Calculated properties

compound, symmetry, method, result
RbPSe2S, Immm, r2SCAN+rVV10 shifted to the HSE06 gap, refractive index n (λ → ∞) 2.22; high-frequency dielectric constant ε∞ 4.93; optical constant n at 589 nm 2.41; Δn(λ → ∞) 0.361; Δn(589 nm) 0.538; absorption threshold for vertical transitions at α = 1 μm⁻¹ 2.29 eV
CoSb2O6, P321, r2SCAN+U shifted to the HSE06 gap, refractive index n (λ → ∞) 2.12; high-frequency dielectric constant ε∞ 4.50; optical constant n at 589 nm 2.24; Δn(λ → ∞) 0.081; Δn(589 nm) 0.021; absorption threshold for vertical transitions at α = 1 μm⁻¹ 2.02 eV
YBiWO6, P-31c, r2SCAN shifted to the HSE06 gap, refractive index n (λ → ∞) 2.33; high-frequency dielectric constant ε∞ 5.41; optical constant n at 589 nm 2.45; Δn(λ → ∞) 0.065; Δn(589 nm) 0.057; Abbe number (νd) 14
La2H4Po, R-3m, r2SCAN shifted to the HSE06 gap, refractive index n (λ → ∞) 2.77; high-frequency dielectric constant ε∞ 7.70; optical constant n at 589 nm 3.14; Δn(λ → ∞) 0.083; Δn(589 nm) 0.102; absorption threshold for vertical transitions at α = 1 μm⁻¹ 2.44 eV